formula & system & functional & remark & result \\
\hline
pristine TiN(100) & reaction [C5H9O2]* + Ru(tmm)(CO)3 → [C5H9O2]Ru(tmm)(CO)2* + CO (Ru(tmm)(CO)3 = tricarbonyl(trimethylenemethane)ruthenium) at a full inhibitor layer of pivalic acid (bound by tBuCOOH → C5H9O2* + ½ H2; 3.9 per nm²), 1.78 nm² cell & rev-vdW-DF2//r²SCAN+rVV10 & not checked against measurements; from a constrained structure, not a true saddle; the reference layer relaxed to a lower form & energy of the transition state with respect to the separated reactants 8.97 eV \\
InGaZnO$_{4}$ with an amorphous structure & O atom (bonded to 1 In, 1 Ga and 2 Zn; 2.80 Å from the defect) at an O vacancy holding one H (charge -1; as H on metal; the missing O was bonded to 2 In and 1 Zn; nearest metals In at 2.0 Å, In at 2.1 Å, Zn at 2.4 Å, Ga at 2.8 Å and Ga at 2.9 Å) & r2SCAN & such values missed their lab check; a learned potential made the glass; metals trap two of the electrons, and in HSE06 such forms are almost never as stable as charge +1 & ¹⁷O quadrupolar coupling constant C_Q 2.73 MHz; quadrupolar asymmetry parameter η$_{Q}$ 0.55 \\